Calculated properties

1. antimony in silver at 280°C: PBEsol barriers and modes in the five-frequency model log10 of the solute's D in cm²/s -16.20
2. Sn in a dilute Cu–Sn alloy at 390 °C and −0.8 GPa: PBEsol barriers and modes in the five-frequency model (remark: positive pressure is hydrostatic tension) log10 of the solute's D in cm²/s -15.89
3. Bi in a dilute Ag–Bi alloy at 410 °C and −1.5 GPa: PBEsol barriers and modes in the five-frequency model (remark: positive pressure is hydrostatic tension) log10 of the solute's D in cm²/s -14.10